the gas-phase reaction WFCl5 → WCl5 + F by a collision-limit estimate on ωB97M(2)//PBE0-D3(BJ) (remark: not checked against measurements; spin-orbit coupling is treated only roughly) => log10 of an upper bound on the high-pressure rate constant in s⁻¹ (200 °C) -22.5, log10 of an upper bound on the high-pressure rate constant in s⁻¹ (300 °C) -15.5, log10 of an upper bound on the high-pressure rate constant in s⁻¹ (400 °C) -10.7